First-principles data

LaPd<sub>5</sub>Ag<sub>2</sub> (#139), (100) surface plane, 4.2 Å thick
functional: r2SCAN
surface energy σ: 1.29 J/m2

CoPTe (Pca21), (100) surface, 8.7 Å film
functional: SevenNet-0 (machine-learned potential)
surface energy σ: 0.38 J/m2

L12 Fe<sub>3</sub>Ni (#221), (111) surface plane, 8.0 Å thick
functional: PBEsol
surface energy σ: 2.57 J/m2

ScMn4P2 (P42/mnm), (100) surface, 13.5 Å film
functional: PBEsol
remark: doubtful
surface energy σ: 2.84 J/m2

CsLiCdTe<sub>2</sub> (#119), (100) surface plane, 11.5 Å thick
functional: HSE06
surface energy σ: 0.36 J/m2

InMnF<sub>3</sub> (#12), (100) surface plane, 10.8 Å thick
functional: r2SCAN+rVV10
remark: not the ground state; doubtful: it includes the strain energy of another functional's geometry
surface energy σ: 0.33 J/m2

PdSnS (Pca21), (010) surface, 12.2 Å film
functional: r2SCAN
remark: doubtful: this method may have relaxed the cell to another structure than the given one
surface energy σ: 0.87 J/m2

NiCuTe (#216), (110) surface plane, 10.2 Å thick
functional: MACE-MPA-0 (machine-learned potential)
surface energy σ: 0.58 J/m2

Nb<sub>6</sub>MoCr (#139), (100) surface plane, 6.8 Å thick
functional: r2SCAN
remark: doubtful: the cells may be in different spin or electronic states, so their differences needn't come from the stated change
surface energy σ: 2.29 J/m2

La<sub>3</sub>Ga<sub>2</sub>Ge<sub>4</sub> (#12), (010) surface plane, 8.5 Å thick
functional: HSE06
remark: doubtful: it includes the strain energy of another functional's geometry
surface energy σ: 0.75 J/m2

TiRhAs (#216), (110) surface plane, 8.2 Å thick
functional: SCAN+rVV10
remark: doubtful: it includes the strain energy of another functional's geometry
surface energy σ: 2.11 J/m2

CsRb<sub>4</sub>F<sub>5</sub> (#12), (100) surface plane, 5.8 Å thick
functional: PBEsol
surface energy σ: 0.47 J/m2

CsSnSe3 (P-1), (100) surface, 5.9 Å film
functional: PBEsol
surface energy σ: 0.15 J/m2

Pu (#70), (010) surface plane, 4.1 Å thick
functional: optB86b-vdW
remark: doubtful: it includes the strain energy of another functional's geometry
surface energy σ: 2.44 J/m2

V4AgTe8 (F-43m), (001) surface, 10.9 Å film
functional: PBEsol
surface energy σ: 0.38 J/m2

CaLaZnIn (F-43m), (110) surface, 5.3 Å film
functional: PBEsol
surface energy σ: 0.79 J/m2

PtCu<sub>3</sub> (#194), (0001) surface plane, 8.4 Å thick
functional: HSE06
remark: doubtful: it includes the strain energy of another functional's geometry
surface energy σ: 1.38 J/m2

monoclinic ordered Rb0.5K0.5SbS2 (C2, no. 5), (100) slab, 19.0 Å film
functional: LDA
remark: doubtful: it includes the strain energy of another functional's geometry
surface energy σ: 0.26 J/m2

AgAl<sub>3</sub> (#129), (100) surface plane, 8.6 Å thick
functional: PBEsol
surface energy σ: 1.07 J/m2

FePd<sub>2</sub>Ni<sub>6</sub> (#12), (100) surface plane, 10.2 Å thick
functional: HISS
remark: doubtful: it includes the strain energy of another functional's geometry
surface energy σ: 1.34 J/m2

LaScIn (#129), (001) surface plane, 7.8 Å thick
functional: r2SCAN+SOC
surface energy σ: 0.56 J/m2

CaAu3Zn3 (P63/m), (0001) surface, 10.5 Å film
functional: HSEsol
remark: doubtful: it includes the strain energy of another functional's geometry
surface energy σ: 0.91 J/m2

InAl3PAs3 (P3m1), (11-20) surface, 10.1 Å film
functional: N12
remark: doubtful: it includes the strain energy of another functional's geometry
surface energy σ: 0.53 J/m2

HfV2O6 (C2/m), (110) surface, 12.9 Å film
functional: AM05
remark: doubtful: it includes the strain energy of another functional's geometry
surface energy σ: 0.85 J/m2

Zr<sub>3</sub>NbC<sub>2</sub>N<sub>2</sub> (#187), (11-20) surface plane, 6.3 Å thick
functional: PET-OMat-S (machine-learned potential)
surface energy σ: 2.42 J/m2

Pb4CdS5 (I4/m), (001) surface, 11.7 Å film
functional: HSE06
surface energy σ: 0.12 J/m2

Gd<sub>2</sub>O<sub>2</sub>Te (#139), (101) surface plane, 11.2 Å thick
functional: PBEsol+SOC
surface energy σ: 0.96 J/m2

MoPt<sub>5</sub>Cu<sub>4</sub> (#123), (101) surface plane, 10.9 Å thick
functional: r2SCAN+D3(BJ)+SOC
remark: doubtful: it includes the strain energy of another functional's geometry
surface energy σ: 2.69 J/m2

Co<sub>2</sub>BiO<sub>6</sub> (#162), (11-20) surface plane, 7.3 Å thick
functional: LDA
remark: doubtful: it includes the strain energy of another functional's geometry
surface energy σ: 1.79 J/m2

α-Ti (#194), (10-11) surface plane, 15.4 Å thick
functional: MEAM (force field)
surface energy σ: 2.36 J/m2
observed: Ti (P63/mmc): mean surface energy 1.7 J/m²

CoTiO3 (R-3), (0001) surface, 4.6 Å film
functional: r2SCAN
remark: doubtful: it includes the strain energy of another functional's geometry
surface energy σ: 1.18 J/m2

SrGeV<sub>2</sub>O<sub>8</sub> (#12), (100) surface plane, 4.2 Å thick
functional: HSE06
surface energy σ: 1.79 J/m2